Computed values

An In atom (bonded to 5 O at 2.07 to 2.43 Å; 2.5 Å from the defect's centre; 3.1 Å into the amorphous In2O3 from the interface) at an O vacancy (charge +2; 1.3 Å into the amorphous In2O3 from the interface) in a stack of amorphous HfO2 on amorphous In2O3 was studied in r²SCAN ΔSCF on HSE06 geometries (remark: atoms' shifts narrowly missed their lab check; one small model of the interface; includes a wider rearrangement of the stack), where its In 3d BE shift vs. the same atom without the defect equals 0.67 eV.
A vacancy of N in h-BN in P63/mmc (net spin 1 μB at charge 0 and 0 μB at charge -1) was studied in HSE, where its mass-weighted displacement ΔQ between charge states 0 and -1 equals 1.79 amu^½ Å and its maximum atomic displacement between charge states 0 and -1 equals 0.23 Å.
Within RPBE on rescaled r²SCAN geometries, a free-standing 0.84 nm thick (100) film of Cu3Al in Pmmn (with the a axis shorter than b, 4 atomic layers, 300 K, current along [010]) (remark: not checked against measurements) is found to have a ballistic conductance per width G/W at -0.2 eV relative to the Fermi level of 10.5 G₀/nm, a ballistic conductance per width G/W at -0.1 eV relative to the Fermi level of 9.91 G₀/nm, a ballistic conductance per width G/W at +0.1 eV relative to the Fermi level of 10.0 G₀/nm and a ballistic conductance per width G/W at +0.2 eV relative to the Fermi level of 10.2 G₀/nm.
An O atom (bonded to 2 Ga and 1 Zn at 1.83 to 1.96 Å) in non-crystalline Ga-Zn oxide of metal composition Ga:Zn = 5:1 (defect-free, melt-quenched sample 5) was studied in r²SCAN (remark: such values missed their lab check; a learned potential made the glass), where its NQCC C_Q for ¹⁷O equals 5.73 MHz and its quadrupole asymmetry parameter η equals 0.13.
Within r²SCAN+rVV10, the reaction O-Ta(NMe2)4* + N2H4 → O-Ta(NMe2)3(NHNH2)* + HNMe2 (co-reactant's ligand exchange; following O-H* + Ta(NMe2)5 → O-Ta(NMe2)4* + HNMe2; the grafted Ta is bonded to one O of the surface) on OH-terminated α-cristobalite SiO₂(101) with 4.9 OH nm⁻² as single silanols (A_cell = 1.63 nm²) (remark: this method missed its lab check on barriers; a barrierless path may exist; a higher saddle may lie on the way; the saddle covers only a later part of the step) is found to have a barrier height relative to the starting point of the path of 0.01 eV, a barrier height measured from the separated reactants of -1.23 eV and an effective activation barrier E_eff (maximum height of any state above any preceding state, desorption included) of 1.09 eV.
Within HSE, an N atom (bonded to 3 Ga at 1.94 to 1.95 Å; 0.0 Å from the defect's centre; 1.2 Å into the GaN from the interface at the N face (000-1) of GaN) at an N dangling bond (backed by three Ga) (charge 0; spin moment 1 μB; 1.2 Å into the GaN from the interface at the N face (000-1) of GaN) in a stack of HfO₂ layer on the (0001) surface of GaN (remark: one small model of the interface) is found to have an IAO-derived net atomic charge q(N) in the ground state of -0.60 e.
Within RPBE//rev-vdW-DF2, the reaction Rh(C2H4)2(acac)* → Rh(CH3C(O)CHC(CH2)O)(C2H4)2* + H* on Rh(111) precovered with 5.1 C2H5 per nm² (1.57 nm² cell, acac: acetylacetonate) (remark: the barrier may be too high, as the path starts above the reactants' lowest state) is found to have an ETS relative to the gas-phase reactant of 2.84 eV.
the reaction Al(N(CH3)2)2(Me-amd)* → Al(N(CH3)2)2* + Me-amd* on Al-terminated Ni2Al3(10-11) (Me-amd: N,N'-dimethylacetamidinate) was studied in RPBE//rev-vdW-DF2 (remark: the barrier may be far too high, as the path may not begin at the reactant's lowest pose; no saddle, as the path falls straight to the products), where its proposed-path barrier height above the adsorbed initial state equals 0.03 eV and its apparent activation energy along the proposed path, relative to the reactant in the gas phase equals -0.74 eV.
The substitutional-interstitial Rh-H pair (Rh on the Cu site) in Cu in Fm3̄m (supercell with 108 lattice sites) was studied in r²SCAN (remark: not checked against measurements; only an order of magnitude, with no vibrational entropy), where its log₁₀ K_pair at 100 °C (dilute-limit equilibrium ratio of pair concentration to the product of isolated-solute concentrations, all per host atom) equals 3.7 and its log₁₀ K_pair at 400 °C (dilute-limit equilibrium ratio of pair concentration to the product of isolated-solute concentrations, all per host atom) equals 2.5.
A Zn atom (bonded to 4 O; 3.46 Å from the defect) at interstitial H (charge -1; as H on metal; nearest metals Zn at 1.6 Å, Zn at 1.7 Å, Ga at 2.8 Å, Ga at 3.3 Å and Zn at 3.4 Å) in non-crystalline Ga-Zn oxide of metal composition Ga:Zn = 1:1 was studied in r²SCAN (remark: not checked against measurements; a learned potential made the glass; usually not the lowest form at this charge; includes a lasting rearrangement of the glass; without the cell's charged background, about 0.2 eV higher per unit of positive charge; with the core hole its sign may differ), where its initial-state Zn 1s core-level binding energy shift relative to the Zn average in the defect-free film equals -0.10 eV and its initial-state zinc 1s core-electron binding energy minus that of the same atom without the defect equals 0.29 eV.
A Ga atom (with a share of the trapped electrons; neighbours O at 1.88, 1.91 and 1.92 Å; nearest metal Zn at 2.56 Å; 1.56 Å from the defect) at an O vacancy (charge 0; the missing O was bonded to 1 Ga and 3 Zn; nearest metals Zn at 1.4 Å, Ga at 1.6 Å, Zn at 2.4 Å, Zn at 2.6 Å and Zn at 3.3 Å) in amorphous In-Ga-Zn-O (In:Ga:Zn = 1:3:6) was studied in r²SCAN (remark: not checked against measurements; a learned potential made the glass; includes a lasting rearrangement of the glass; with the core hole its sign may differ), where its initial-state Ga 1s core-level binding energy shift relative to the Ga average in the defect-free film equals -0.23 eV and its initial-state gallium 1s core-electron binding energy minus that of the same atom without the defect equals -0.11 eV.
A Zn atom (bonded to 4 O; 3.88 Å from the defect) (the higher in coupling of 2 such) at an O vacancy (charge 0; the missing O was bonded to 4 Zn; nearest metals Zn at 1.5 Å, Zn at 1.5 Å, Zn at 1.9 Å, Zn at 2.4 Å and Zn at 3.4 Å) in non-crystalline Ga-Zn oxide of metal composition Ga:Zn = 1:5 was studied in LAK on r²SCAN geometries (remark: such values missed their lab check; a learned potential made the glass), where its ⁶⁷Zn quadrupolar coupling constant C_Q equals 17.1 MHz.